Calculated properties

| Formula | Symmetry | System | Method | Remark | Defect formation energy [eV] |
|---|---|---|---|---|---|
| GaAl5As4Sb2 | P3m1 | neutral Sb vacancy (site 1 of 2), 48-atom cell, from the pure elements | DFT-LDA | doubtful: it includes the strain energy of another functional's geometry | 2.93 |
| monoclinic Al4 Ga1 In3 N8 | Cm, monoclinic | neutral aluminum vacancy (site 3 of 4), 32-atom cell, from the pure elements | HSE | doubtful: it includes the strain energy of another functional's geometry | 9.38 |
| monoclinic Pt3 Se8 Sn1 | C2/m, monoclinic | neutral platinum interstitial, 24-atom cell, from the pure elements | r2SCAN+rVV10 | - | 1.24 |
| InGa2As2Sb | Cm | neutral Ga vacancy (next to 3 As and 1 Sb), 36-atom cell, from the pure elements | r²SCAN | - | 3.23 |
| monoclinic La1 O6 Sb1 Sr2 | P2$_1$/c, monoclinic | neutral antisite lanthanum on the strontium sublattice, 40-atom cell, from the pure elements | SevenNet-0 (machine-learned potential) | - | -1.04 |
| monoclinic As1 Ba2 Pt8 | Cm, monoclinic | neutral antisite arsenic on the platinum sublattice (next to 1 As), 33-atom cell, from the pure elements | SevenNet-0 (machine-learned potential) | - | -0.32 |
| cubic Ga12 Pd1 Y4 | Im$\bar{3}$m, cubic | neutral antisite gallium on the yttrium sublattice, 34-atom cell, from the pure elements | SevenNet-l3i5 (machine-learned potential) | - | 2.74 |
| rhombohedral Al1 N1 Ti2 | R3m, rhombohedral | neutral aluminum interstitial, 28-atom cell, from the pure elements | optB88-vdW | doubtful: it includes the strain energy of another functional's geometry | 1.64 |
| Ba3InSb2O9 | P-3m1 | neutral Ba vacancy (site 1 of 2), 45-atom cell, from the pure elements | DFT-LDA | doubtful: it includes the strain energy of another functional's geometry | 5.97 |
| tetragonal Bi1 Pd9 V2 | P4/mmm, tetragonal | neutral antisite bismuth on the palladium sublattice (site 4 of 4), 24-atom cell, from the pure elements | r²SCAN | doubtful: it includes the strain energy of another functional's geometry | 1.41 |
| tetragonal Cu1 Pd2 Sn1 | P4/mmm, tetragonal | neutral tin vacancy, 32-atom cell, from the pure elements | GGA-PBEsol | - | 2.00 |
| TiNb2Ru4Al | R-3m | neutral C interstitial, 32-atom cell, from the pure elements | optB88-vdW | doubtful: it includes the strain energy of another functional's geometry | 0.85 |
| cubic Cr1 Cu1 Pt6 | Fm$\bar{3}$m, cubic | neutral copper vacancy, 32-atom cell, from the pure elements | AM05 | doubtful: it includes the strain energy of another functional's geometry | 1.35 |
| orthorhombic La5 Pt2 Sn1 | Fmmm, orthorhombic | neutral lanthanum vacancy (site 1 of 3), 32-atom cell, from the pure elements | GGA-PBEsol | - | 1.21 |
| hexagonal Ca1 N4 Zr3 | P6$_3$/mmc, hexagonal | neutral nitrogen vacancy (next to 6 Zr), 48-atom cell, from the pure elements | r2SCAN+SOC | doubtful: it includes the strain energy of another functional's geometry | 3.67 |
| orthorhombic La3 Sn2 Zn2 | Immm, orthorhombic | neutral interstitial oxygen, 35-atom cell, from the pure elements | N12 | doubtful: it includes the strain energy of another functional's geometry | -4.61 |
| rhombohedral Ge1 Sc2 Se1 | R$\bar{3}$m, rhombohedral | neutral interstitial boron, 28-atom cell, from the pure elements | GGA-PBEsol | - | 0.72 |
| monoclinic Mn6 N1 | C2/m, monoclinic | neutral antisite manganese on the nitrogen sublattice, 28-atom cell, Mn-rich | SCAN | doubtful: it includes the strain energy of another functional's geometry | 4.98 |
| trigonal tin ditelluride | P$\bar{3}$m1, trigonal | neutral antisite tellurium on the tin sublattice, 27-atom cell, Te-rich | rev-vdW-DF2 | doubtful: the cell, or its vacuum, may be too small for this result | 0.06 |
| In4PAsSb2 | I-42m | neutral As vacancy, 32-atom cell, from the pure elements | r2SCAN+D3(BJ)-ATM | doubtful | 2.48 |
| rhombohedral Al10 Mg1 O16 | R3m, rhombohedral | neutral oxygen vacancy (site 4 of 8), 27-atom cell, from the pure elements | DFT-LDA | doubtful: it includes the strain energy of another functional's geometry | 7.06 |
| tetragonal Ag1 Pd5 Y2 | I4/mmm, tetragonal | neutral antisite yttrium on the silver sublattice, 32-atom cell, from the pure elements | vdW-DF-cx | doubtful: it includes the strain energy of another functional's geometry | 0.96 |
| tetragonal Co2 Pd1 Sc3 | P4/mmm, tetragonal | neutral antisite cobalt on the palladium sublattice, 24-atom cell, from the pure elements | r2SCAN+rVV10 | - | 1.47 |
| trigonal Al2 Si2 Yb1 | P$\bar{3}$m1, trigonal | neutral interstitial hydrogen, 30-atom cell, from the pure elements | HSE | doubtful: it includes the strain energy of another functional's geometry | 0.52 |